Computed values

Li3Bi (P6_3/m) by DFT-r2SCAN -> volume 27 Å³ per atom
Na4MoO4 (C2/m) by DFT-r2SCAN -> magnetic moment 0.0 μB per atom
CuSe2Cl (I2_12_12_1) by DFT-HSE06 -> calculated least direct gap 1.68 eV; vs observed: CuSe2Cl (P21/c): optical gap 1.6 eV (single crystal, 298 K, spectral reflectance)
CsMn2Sb2 (I4/mmm) by DFT-PBEsol -> formation energy 0.0 eV per atom